Calculated properties

Task: estimate the PBEsol result for AgScZr2 (space group P4mm).
Answer: electron-phonon resistivity at 300 K 56.6 μΩ-cm

Task: estimate the PBEsol result for tetragonal CaPd2SiAs (space group I4mm, No. 107).
Answer: minimum optical phonon frequency ω_min at the Γ point (imaginary modes negative) 95.63 1/cm, ρ_ab (phonon-limited, 300 K) 42.17 μΩ-cm, e-ph resistivity at 300 K (I ∥ c) 16.16 μΩ-cm, λ_e-ph 0.497 and mean free path of electrons at 300 K 5.613 nm

Q: What does HSE06 give for hexagonal V3Cu4 (space group P6/mmm, No. 191)?
A: The heat of formation is 0.25 eV atom⁻¹.

Task: estimate the PET-OMAD-S (machine-learned potential) result for wurtzite carborundum (biaxial ε_∥ = -1.5%, (11-20) plane).
Answer: Tr(κ_L)/3 at 300 K 591.5 W/mK, in-plane (⊥ c) lattice thermal conductivity at 300 K 626.4 W/mK, lattice thermal conductivity in the c direction at 300 K 521.5 W/mK and isotropic average of the lattice thermal conductivity tensor at 300 K in the absence of isotopic disorder 673.9 W/mK
Experimentally, unstrained SiC (4H, P63mc) has a thermal conductivity of 345 W/(m K) (single crystal, along c, 300 K, semi-insulating). Experimentally, unstrained SiC (6H, P63mc) has a thermal conductivity of 4.9 W/(cm K) (in the basal plane, 298 K). Experimentally, unstrained SiC (hexagonal (4H/6H)) has a thermal conductivity of 500 W/(m K).